The Va_O–W_Hf complex in monoclinic hafnium(IV) oxide [P2₁/c] (charge +1, spin 1/2, on the O site with 4 Hf at a mean 2.20 Å, about C1 symmetry, nucleus: Hf with 6 O at 2.03 to 2.25 Å, 3.38 Å from the atom with the most spin) was studied in r2SCAN on HSE06 geometries (remark: hardly checked against measurements for such a metal; the isotropic part lacks core polarization), where its isotropic component of the ¹⁷⁷Hf hyperfine tensor equals -8.62 MHz and its ¹⁷⁷Hf anisotropic hyperfine parameter b (A∥ = a + 2b) equals -1.04 MHz.